4H-SiC, Niᵢ defect by r2SCAN with HSE06 band edges (remark: further charges may be stable) => E_ZPL (electron capture, initial charge +1) 2.44 eV, reorganisation energy λ for electron capture by a centre of charge +1 0.29 eV, mean energy of the phonons coupled to electron capture by a center of charge +1 93 meV, lower bound on the Huang–Rhys factor S for electron capture in charge state +1 3.1, classical barrier for electron capture by multiphonon emission at a center of charge +1 4.06 eV, emission maximum assuming radiative electron capture by a center of charge +1 2.16 eV